Q: What does r2SCAN+rVV10 shifted to the HSE06 gap give for C7H5AgN4 (P21/c)?
A: The optical absorption edge at 1 μm⁻¹ (direct transitions only) is 4.45 eV, the theoretical E_onset − Eg is 0.23 eV, the optical absorption edge at 10 μm⁻¹ (direct transitions only) is 4.59 eV, the α_direct at λ = 589 nm is 0.00 per μm and the limiting efficiency of a 0.5-micrometre-thick solar cell based on the direct absorption spectrum is 0.0 %.

Task: estimate the r2SCAN shifted to the HSE06 gap result for RbThBS4 (P21/m).
Answer: optical absorption edge at 1 μm⁻¹ (direct transitions only) 3.43 eV, theoretical E_onset − Eg 0.24 eV, optical absorption edge at 10 μm⁻¹ (direct transitions only) 3.90 eV, α_direct at λ = 589 nm 0.00 per μm and limiting efficiency of a 0.5-micrometre-thick solar cell based on the direct absorption spectrum 1.3 %

Task: estimate the r2SCAN+rVV10 shifted to the HSE06 gap result for C14H10O5 (C2/c).
Answer: optical absorption edge at 1 μm⁻¹ (direct transitions only) 3.96 eV, theoretical E_onset − Eg 0.07 eV, optical absorption edge at 10 μm⁻¹ (direct transitions only) 3.97 eV, α_direct at λ = 589 nm 0.00 per μm and limiting efficiency of a 0.5-micrometre-thick solar cell based on the direct absorption spectrum 0.0 %

Q: What does r2SCAN+U shifted to the HSE06 gap give for low-temperature clinopyroxene LiO6Si2V?
A: The optical absorption edge at 1 μm⁻¹ (direct transitions only) is 3.53 eV, the theoretical E_onset − Eg is 0.13 eV, the optical absorption edge at 10 μm⁻¹ (direct transitions only) is 5.60 eV, the α_direct at λ = 589 nm is 0.00 per μm and the limiting efficiency of a 0.5-micrometre-thick solar cell based on the direct absorption spectrum is 0.5 %.

Q: What does r2SCAN+rVV10 shifted to the HSE06 gap give for CsRbSiSeS2 (C2/m)?
A: The optical absorption edge at 1 μm⁻¹ (direct transitions only) is 4.06 eV, the theoretical E_onset − Eg is 0.45 eV, the optical absorption edge at 10 μm⁻¹ (direct transitions only) is 4.56 eV, the α_direct at λ = 589 nm is 0.00 per μm and the limiting efficiency of a 0.5-micrometre-thick solar cell based on the direct absorption spectrum is 0.0 %.

Task: estimate the r2SCAN+U shifted to the HSE06 gap result for TlGaUCl6 (thallium gallium uranium chloride) (P-31c, no. 163).
Answer: optical absorption edge at 1 μm⁻¹ (direct transitions only) 3.53 eV, theoretical E_onset − Eg 0.83 eV, optical absorption edge at 10 μm⁻¹ (direct transitions only) 4.41 eV, α_direct at λ = 589 nm 0.00 per μm and limiting efficiency of a 0.5-micrometre-thick solar cell based on the direct absorption spectrum 2.1 %

Q: What does r2SCAN+U shifted to the HSE06 gap give for FrMnF3 (francium manganese fluoride) (R-3m, no. 166)?
A: The optical absorption edge at 1 μm⁻¹ (direct transitions only) is 6.30 eV, the theoretical E_onset − Eg is 1.44 eV, the optical absorption edge at 10 μm⁻¹ (direct transitions only) is 7.58 eV, the α_direct at λ = 589 nm is 0.00 per μm and the limiting efficiency of a 0.5-micrometre-thick solar cell based on the direct absorption spectrum is 0.0 %.

Task: estimate the r2SCAN+rVV10 shifted to the HSE06 gap result for CeBiBr6 (cerium bismuth bromide) (C2/m, no. 12).
Answer: optical absorption edge at 1 μm⁻¹ (direct transitions only) 5.67 eV, theoretical E_onset − Eg 1.80 eV, optical absorption edge at 10 μm⁻¹ (direct transitions only) 6.32 eV, α_direct at λ = 589 nm 0.00 per μm and limiting efficiency of a 0.5-micrometre-thick solar cell based on the direct absorption spectrum 0.0 %

Q: What does r2SCAN shifted to the HSE06 gap give for AgCdGaF6 (silver cadmium gallium fluoride) (P-31c, no. 163)?
A: The optical absorption edge at 1 μm⁻¹ (direct transitions only) is 4.29 eV, the theoretical E_onset − Eg is 0.62 eV, the optical absorption edge at 10 μm⁻¹ (direct transitions only) is 7.24 eV, the α_direct at λ = 589 nm is 0.00 per μm and the limiting efficiency of a 0.5-micrometre-thick solar cell based on the direct absorption spectrum is 0.0 %.

Q: What does r2SCAN shifted to the HSE06 gap give for AcBrLa2O4 (P4/mmm, no. 123)?
A: The optical absorption edge at 1 μm⁻¹ (direct transitions only) is 4.16 eV, the theoretical E_onset − Eg is 0.40 eV, the optical absorption edge at 10 μm⁻¹ (direct transitions only) is 5.55 eV, the α_direct at λ = 589 nm is 0.00 per μm and the limiting efficiency of a 0.5-micrometre-thick solar cell based on the direct absorption spectrum is 0.0 %.

Task: estimate the r2SCAN shifted to the HSE06 gap result for Rb3LuF6 (rubidium lutetium fluoride) (C2/m, no. 12).
Answer: optical absorption edge at 1 μm⁻¹ (direct transitions only) 8.24 eV, theoretical E_onset − Eg 0.21 eV, optical absorption edge at 10 μm⁻¹ (direct transitions only) 10.34 eV, α_direct at λ = 589 nm 0.00 per μm and limiting efficiency of a 0.5-micrometre-thick solar cell based on the direct absorption spectrum 0.0 %

Q: What does r2SCAN shifted to the HSE06 gap give for Na2SrSnS4 (sodium strontium tin sulfide) (R3c, no. 161)?
A: The optical absorption edge at 1 μm⁻¹ (direct transitions only) is 3.40 eV, the theoretical E_onset − Eg is 0.06 eV, the optical absorption edge at 10 μm⁻¹ (direct transitions only) is 3.92 eV, the α_direct at λ = 589 nm is 0.00 per μm and the limiting efficiency of a 0.5-micrometre-thick solar cell based on the direct absorption spectrum is 1.6 %.

Task: estimate the r2SCAN+rVV10 shifted to the HSE06 gap result for CH5BN2S (Pnma, no. 62).
Answer: optical absorption edge at 1 μm⁻¹ (direct transitions only) 5.46 eV, theoretical E_onset − Eg 0.43 eV, optical absorption edge at 10 μm⁻¹ (direct transitions only) 5.68 eV, α_direct at λ = 589 nm 0.00 per μm and limiting efficiency of a 0.5-micrometre-thick solar cell based on the direct absorption spectrum 0.0 %

Task: estimate the r2SCAN+rVV10 shifted to the HSE06 gap result for C24H34Cl4N2O4Ti (P-1).
Answer: optical absorption edge at 1 μm⁻¹ (direct transitions only) 2.88 eV, theoretical E_onset − Eg 0.11 eV, optical absorption edge at 10 μm⁻¹ (direct transitions only) 2.89 eV, α_direct at λ = 589 nm 0.00 per μm and limiting efficiency of a 0.5-micrometre-thick solar cell based on the direct absorption spectrum 5.7 %

Task: estimate the r2SCAN shifted to the HSE06 gap result for Ca2CuO8P2 (C2/m, no. 12).
Answer: optical absorption edge at 1 μm⁻¹ (direct transitions only) 4.28 eV, theoretical E_onset − Eg 0.07 eV, optical absorption edge at 10 μm⁻¹ (direct transitions only) 4.28 eV, α_direct at λ = 589 nm 0.00 per μm and limiting efficiency of a 0.5-micrometre-thick solar cell based on the direct absorption spectrum 0.0 %

Q: What does r2SCAN shifted to the HSE06 gap give for CaZrO3 (calcium zirconium oxide) (R3c, no. 161)?
A: The optical absorption edge at 1 μm⁻¹ (direct transitions only) is 6.18 eV, the theoretical E_onset − Eg is 0.11 eV, the optical absorption edge at 10 μm⁻¹ (direct transitions only) is 6.28 eV, the α_direct at λ = 589 nm is 0.00 per μm and the limiting efficiency of a 0.5-micrometre-thick solar cell based on the direct absorption spectrum is 0.0 %.

Task: estimate the r2SCAN shifted to the HSE06 gap result for Cl3H2K (C2/c, no. 15).
Answer: optical absorption edge at 1 μm⁻¹ (direct transitions only) 6.90 eV, theoretical E_onset − Eg 0.10 eV, optical absorption edge at 10 μm⁻¹ (direct transitions only) 7.61 eV, α_direct at λ = 589 nm 0.00 per μm and limiting efficiency of a 0.5-micrometre-thick solar cell based on the direct absorption spectrum 0.0 %

Q: What does r2SCAN shifted to the HSE06 gap give for KAgY2F8 (Pmmm)?
A: The optical absorption edge at 1 μm⁻¹ (direct transitions only) is 6.74 eV, the theoretical E_onset − Eg is 1.23 eV, the optical absorption edge at 10 μm⁻¹ (direct transitions only) is 8.18 eV, the α_direct at λ = 589 nm is 0.00 per μm and the limiting efficiency of a 0.5-micrometre-thick solar cell based on the direct absorption spectrum is 0.0 %.

Task: estimate the r2SCAN+rVV10 shifted to the HSE06 gap result for Ba3InS4Cl (I4/mcm).
Answer: optical absorption edge at 1 μm⁻¹ (direct transitions only) 4.40 eV, theoretical E_onset − Eg 0.54 eV, optical absorption edge at 10 μm⁻¹ (direct transitions only) 4.55 eV, α_direct at λ = 589 nm 0.00 per μm and limiting efficiency of a 0.5-micrometre-thick solar cell based on the direct absorption spectrum 0.0 %

Q: What does r2SCAN+U shifted to the HSE06 gap give for H4Mn7O24P6 (P-1, no. 2)?
A: The optical absorption edge at 1 μm⁻¹ (direct transitions only) is 5.96 eV, the theoretical E_onset − Eg is 1.16 eV, the optical absorption edge at 10 μm⁻¹ (direct transitions only) is 7.42 eV, the α_direct at λ = 589 nm is 0.00 per μm and the limiting efficiency of a 0.5-micrometre-thick solar cell based on the direct absorption spectrum is 0.0 %.

Q: What does r2SCAN shifted to the HSE06 gap give for SrHgBe2F8 (strontium mercury beryllium fluoride) (C2/m, no. 12)?
A: The optical absorption edge at 1 μm⁻¹ (direct transitions only) is 6.15 eV, the theoretical E_onset − Eg is 0.56 eV, the optical absorption edge at 10 μm⁻¹ (direct transitions only) is 7.08 eV, the α_direct at λ = 589 nm is 0.00 per μm and the limiting efficiency of a 0.5-micrometre-thick solar cell based on the direct absorption spectrum is 0.0 %.

Q: What does r2SCAN+rVV10 shifted to the HSE06 gap give for AgClO4Pb4 (P4/n, no. 85)?
A: The optical absorption edge at 1 μm⁻¹ (direct transitions only) is 3.45 eV, the theoretical E_onset − Eg is 0.43 eV, the optical absorption edge at 10 μm⁻¹ (direct transitions only) is 3.66 eV, the α_direct at λ = 589 nm is 0.00 per μm and the limiting efficiency of a 0.5-micrometre-thick solar cell based on the direct absorption spectrum is 1.3 %.

Q: What does r2SCAN+rVV10 shifted to the HSE06 gap give for KGdMgS3 (potassium gadolinium magnesium sulfide) (P2_1/m, no. 11)?
A: The optical absorption edge at 1 μm⁻¹ (direct transitions only) is 3.97 eV, the theoretical E_onset − Eg is 0.25 eV, the optical absorption edge at 10 μm⁻¹ (direct transitions only) is 4.12 eV, the α_direct at λ = 589 nm is 0.00 per μm and the limiting efficiency of a 0.5-micrometre-thick solar cell based on the direct absorption spectrum is 0.1 %.

Task: estimate the r2SCAN shifted to the HSE06 gap result for KGaMo2O8 (C2/c).
Answer: optical absorption edge at 1 μm⁻¹ (direct transitions only) 5.48 eV, theoretical E_onset − Eg 0.10 eV, optical absorption edge at 10 μm⁻¹ (direct transitions only) 5.63 eV, α_direct at λ = 589 nm 0.00 per μm and limiting efficiency of a 0.5-micrometre-thick solar cell based on the direct absorption spectrum 0.0 %